We ran r2SCAN+rVV10 on Fd-3m La2Hf2O7(110) on P-421m BaTe3(100) and found that its work of separation is 0.49 J/m², its shortest distance across is 2.35 Å and its interface dipole is -1.39 eV.

As measured, Sb on GaAs has a Schottky barrier for electrons of 0.86 eV (300 K, n-type; average where reported values spread) and a Schottky barrier for holes of 0.47 eV (p-type, 1.2 ML Ga interlayer). When the rhombohedral antimony (01-15)/cubic gallium arsenide (100) contact is calculated with r2SCAN+rVV10 with HSE06 band edges (remark: this method failed a lab check: a barrier's change between two metals on one substrate), the electron barrier is 0.64 eV and the hole barrier is 0.66 eV.

We ran DFT (r2SCAN) on Pt7Cu on AlN(000-1) and found that its interface energy is 1.55 J/m².

We ran r2SCAN+rVV10 on orthorhombic calcium zirconate (010) grown on fcc platinum (100) (remark: this method missed its lab check) and found that its static permittivity of the film's bulk crystal along the normal is 49.4 and its electronic permittivity of the film's bulk crystal along the normal is 4.23.

When the gallium nitride–a-Y$_{0.8}$B$_{0.2}$O$_{1.09}$N$_{0.27}$ interface is calculated with dielectric-dependent PBE0 (remark: a learned potential made the glass), the computed insulator gap is 4.634 eV.

We ran r2SCAN+rVV10 on fcc platinum (100) grown on α-SrBr$_{2}$ (001) (remark: this method failed a lab check: work of separation) and found that its work of separation is 0.94 J/m².

We ran r2SCAN+rVV10 with HSE06 band edges on the CrB-type tantalum monoboride (001)/orthorhombic silver metagermanate (011) contact (remark: this method failed a lab check: a barrier's change between two metals on one substrate) and found that its electron barrier is -0.25 eV and its hole barrier is 1.49 eV.

When P42/nmc HfO2(100) on R-3 MgPdF6(01-12) is calculated with r2SCAN+rVV10 with HSE06 band edges, the valence offset (film less substrate) is 2.54 eV and the conduction offset (film less substrate) is 4.61 eV.

When a MgSe$_{0.0625}$Te$_{0.9375}$/Hg$_{0.1875}$Cd$_{0.8125}$Te heterostructure on CdSe$_{0.1875}$Te$_{0.8125}$(110) is calculated with HSE06 with spin–orbit coupling, the electron barrier from the first layer into the second is -1.088 eV, the hole barrier from the first layer into the second is -0.874 eV, the computed first layer's gap is 2.875 eV and the computed second layer's gap is 0.913 eV.

When silicon (111) with a dinickel silicide overlayer, with Al segregation is calculated with DFT (r2SCAN), the interface energy is 0.34 J/m².

We ran r2SCAN+rVV10 on Fm-3m KI(110) on I-42d CuInSe2(110) and found that its work of separation is 0.27 J/m², its shortest distance across is 2.96 Å and its interface dipole is -1.29 eV.

We ran r2SCAN+rVV10 on a film of Pt$_{3}$Sn (111) on aluminum fluoride (01−12) and found that its spacing is 2.41 Å.

We ran DFT (r2SCAN) on ScPt on 4H-SiC(0001) and found that its interface energy is 1.68 J/m².

We ran r2SCAN+rVV10 on Pnma Co2Si(001) on P63/mmc MoSe2(0001) (remark: this method failed a lab check: work of separation) and found that its work of separation is 0.81 J/m².

We ran r2SCAN+rVV10 on cubic thorium mononitride (100) grown on cubic lead sulfide (100) (remark: this method failed a lab check: work of separation) and found that its work of separation is 1.42 J/m².

When 1L-MoSTe/1L-tungsten diselenide is calculated with r2SCAN+rVV10 with HSE06 band edges (remark: this method failed a lab check: barrier for holes), the hole barrier from the lower sheet into the upper is -0.438 eV.

When Fm-3m TiC(100) on P3121 Te(10-10) is calculated with r2SCAN+rVV10 (remark: this method failed a lab check: work of separation), the work of separation is 0.56 J/m².

We ran DFT (r2SCAN) on zinc sulfide (001) with a ScPd overlayer and found that its interface energy is -1.00 J/m².

We ran r2SCAN+rVV10 on tetragonal molybdenum disilicide (110) grown on orthorhombic magnesium heptaboride (001) and found that its shortest distance across is 2.04 Å and its interface dipole is 0.22 eV.

We ran r2SCAN+rVV10 on Fm-3m RbBr(110) on I-42d CdSnAs2(110) and found that its work of separation is 0.29 J/m², its shortest distance across is 2.72 Å and its interface dipole is -1.32 eV.

When 1L-zirconium nitride bromide/1L-hafnium trisulfide is calculated with r2SCAN+rVV10, the binding energy is 15.20 meV/Å², the spacing is 3.43 Å and the interface dipole is 0.018 eV.

We ran r2SCAN+rVV10 on tetragonal lanthanum oxyfluoride (100) grown on monoclinic bismuth scandate (010) and found that its work of separation is 1.10 J/m², its shortest distance across is 2.08 Å and its interface dipole is -0.94 eV.

We ran r2SCAN+rVV10 on R-3m RbHoO2(10-14) on I-42d SiO2(110) and found that its shortest distance across is 1.60 Å.

When amorphous Hf0.7Sn0.3O2 on Si is calculated with r2SCAN with hybrid band edges (remark: a learned potential made the glass; this method failed its lab check), the electron barrier is 1.058 eV and the hole barrier is 2.794 eV.